Computed values

HSE run on ScSrF5 (space group P-1), with the lattice vectors of SrAuF5 finished: calculated electronic band gap = 6.18 eV